Computed values

formula; case; method; remark; base-10 logarithm of the equilibrium fractional coverage of the intact adsorbate at 250 °C, without reactions
amorphous SiO2 with 4.1 OH per nm²; "tetrakis(ethylmethylamido)hafnium adsorbed on a full inhibitor layer of acetic acid (bound by AcOH + OH* → C2H3O2* + H2O; 3.4 per nm²), less one molecule per cell,, 1.45 nm² cell, gas at 10 Pa"; transition-state theory on HSE06-D3(BJ)//r2SCAN+rVV10; "not checked against measurements; one patch of a glass that a learned potential made; the slab has a lower form; with estimated vibrations"; -13.3